Simulation summary

Cs<sub>2</sub>Ti<sub>2</sub>O<sub>5</sub> (cesium dititanate) [C2/m] | SevenNet-0 (machine-learned potential) | formation energy per atom -2.71 eV atom⁻¹
As4 In7 P2 Sb1 [R3m] | AM05 | calculated band gap 0.00 eV